Simulation summary

compound  symmetry  functional  formation enthalpy [eV per atom]
ZrCu4Ga  F-43m  r²SCAN  -0.15